First-principles data

Q: What does r2SCAN give for a (101)-oriented stannite-type CFTSe surface (terminated by Se over Cu)?
A: The work function φ is 6.05 eV.

Task: estimate the r2SCAN result for the (10-10) surface of TaFe2 (P63/mmc) (ending in Ta2Fe over 2 Fe).
Answer: work function φ 4.36 eV

Task: estimate the r2SCAN result for the (101) surface of Sr2IrO4 (I4/mmm) (ending in half a plane of O over Sr).
Answer: work function φ 2.61 eV

Task: estimate the r2SCAN result for the (001) surface of HfTi5C5 (C2/m) (ending in Ti over TiC).
Answer: work function φ 2.70 eV

Task: estimate the r2SCAN result for a (001)-oriented Sc$_{5}$Pd$_{4}$Si$_{6}$ surface (Immm) (terminated by Sc over 2 Pd).
Answer: work function φ 3.46 eV

Q: What does r2SCAN give for the (0001) surface of Ca4Ag3Sn (R-3m) (ending in Ag over Ca, Ag, Ca and Ag)?
A: The work function φ is 3.26 eV.

Q: What does r2SCAN give for a (11-21)-oriented MnPdGe surface (P-62m) (terminated by 2 Ge over 2 Mn)?
A: The work function φ is 4.59 eV.

Task: estimate the r2SCAN result for the (111) surface of Sc3ZnN (Pm-3m) (ending in Sc3Zn over N).
Answer: work function φ 4.19 eV